DFT results

- KMgTlSiTe4 in I222, Se incorporated on the Te sublattice, 1 in every 16 substituted: PBEsol substitution energy E_sub -0.53 eV
- copper indium ditelluride (CuInTe2) in I-42d, Hf incorporated on the In sublattice, 1 in every 8 substituted: PET-OMat-S (machine-learned potential) substitution energy E_sub 0.17 eV
- ScNi9Ge2 in P4/mmm, Sn substituting for Ge, 1 in 8: optPBE-vdW (remark: doubtful: it includes the strain energy of another functional's geometry) substitution energy E_sub 0.48 eV
- cadmium germanium diphosphide chalcopyrite, Se incorporated on the P sublattice, 1 in every 16 substituted: AM05 (remark: doubtful: it includes the strain energy of another functional's geometry) substitution energy E_sub 0.30 eV
- Sn3Si5Ge8 in R3m, Sb incorporated on the Ge sublattice (site 5 of 8), 1 in every 24 substituted: PBEsol (remark: doubtful: it relaxed to a cell whose proportions differ from the given one's by over 8%) substitution energy E_sub 0.70 eV
- molybdenum (Mo), substitutional Si dopant, 1 in every 32 substituted: PBEsol (remark: doubtful) substitution energy E_sub -0.74 eV
- L12 NbRu3 in Pm-3m, Zn incorporated on the Nb sublattice, 1 in every 8 substituted: LDA (remark: doubtful: it includes the strain energy of another functional's geometry) substitution energy E_sub 1.61 eV
- GeSiO4 in Pmmm, Cl incorporated on the O sublattice (next to 3 Ge), 1 in every 32 substituted: r2SCAN+rVV10 (remark: doubtful: it includes the strain energy of another functional's geometry) substitution energy E_sub 8.55 eV
- Y6Pt13Ga4 in Im-3m, Au incorporated on the Pt sublattice (next to 6 Y), 1 in every 26 substituted: r2SCAN substitution energy E_sub 1.08 eV
- Rb2MoO2S2 in C2/c, Nb substituting for Mo, 1 in 4: r2SCAN+D3(BJ) substitution energy E_sub -0.16 eV
- Hf2Zr4CN5 in Pmmm, As incorporated on the N sublattice (site 1 of 3), 1 in every 20 substituted: SevenNet-l3i5 (machine-learned potential) substitution energy E_sub 3.97 eV
- Rb2ThSnS4 in P2/m, Cs incorporated on the Rb sublattice (site 2 of 2), 1 in every 8 substituted: PBEsol substitution energy E_sub 0.00 eV
- Au5GaSn4 in P1, In incorporated on the Sn sublattice (site 2 of 4), 1 in every 12 substituted: HSE06 (remark: doubtful: it includes the strain energy of another functional's geometry) substitution energy E_sub -0.29 eV
- Hg2Zn5Se7 in Imm2, Cu incorporated on the Hg sublattice, 1 in every 4 substituted: PBEsol substitution energy E_sub 0.50 eV
- SrAuBi in P63/mmc, Se incorporated on the Bi sublattice, 1 in every 8 substituted: MACE-MPA-0 (machine-learned potential) substitution energy E_sub -0.76 eV
- SbSe in P-3m1, Cl incorporated on the Se sublattice (site 3 of 3), 1 in every 24 substituted: PBEsol+D3(BJ) (remark: doubtful: it includes the strain energy of another functional's geometry) substitution energy E_sub 0.09 eV